DFT results

trigonal Ga2Al4As3N3 (No. 156) | PBEsol | optical reflectance for 589 nm light: 26.46 % | real part of the complex refractive index at 589 nm: 3.076 | extinction coefficient k at 589 nm: 0.341 | real part of the complex refractive index at 193 nm: 1.596 | extinction coefficient k at 193 nm: 2.436